Computed values

crystal & symmetry & case & method & result \\
\hline
trigonal Hg$_{3}$Mg$_{3}$S$_{4}$Se$_{2}$ & No. 156 & - & PET-OMAD-S+D3(BJ) (machine-learned potential) & lowest q = 0 optical phonon frequency ν$_{opt}$ (minus sign if imaginary) 15.10 cm-1 \\
monoclinic LuSbO$_{4}$ & No. 13 & - & HSE06 & lowest q = 0 optical phonon frequency ν$_{opt}$ (minus sign if imaginary) 101.2 cm-1 \\
monoclinic RbSiH$_{2}$ & No. 5 & +2% isotropic strain within the (100) plane & PBEsol & lowest q = 0 optical phonon frequency ν$_{opt}$ (minus sign if imaginary) 54.56 cm-1; orientationally averaged electronic relative permittivity ε$_{r}$,∞ 3.509; orientationally averaged refractive index in the long-wavelength limit 1.873 \\
hexagonal BN & - & [11-20], [1-100] shear strain component = +4.5% & rVV10 & lowest q = 0 optical phonon frequency ν$_{opt}$ (minus sign if imaginary) 46.80 cm-1 \\
hexagonal Zr$_{2}$CuZn$_{6}$ intermetallic & No. 191 & - & SG4 & lowest q = 0 optical phonon frequency ν$_{opt}$ (minus sign if imaginary) 64.39 cm-1 \\
alpha-IrV & No. 65 & under uniaxial strain of +1.2% in the [010] direction & SG4 & lowest q = 0 optical phonon frequency ν$_{opt}$ (minus sign if imaginary) 122.1 cm-1 \\
hexagonal Sc$_{3}$CoAl$_{3}$Si$_{2}$ (scandium cobalt aluminum silicide) & No. 189 & - & PBEsol & lowest q = 0 optical phonon frequency ν$_{opt}$ (minus sign if imaginary) 188.1 cm-1; ρ$_{ab}$ (phonon-limited, 300 K) 29.91 micro-ohm cm; phonon resistivity ρ$_{ph}$ parallel to c at T = 300 K 30.20 micro-ohm cm; electron-phonon coupling parameter 0.209; 300 K electron mean free path 9.599 nm \\
orthorhombic Ca$_{2}$SnO$_{4}$ (calcium tin oxide) & No. 55 & +3% isotropic strain within the (001) plane & r2SCAN & lowest q = 0 optical phonon frequency ν$_{opt}$ (minus sign if imaginary) 101.7 cm-1 \\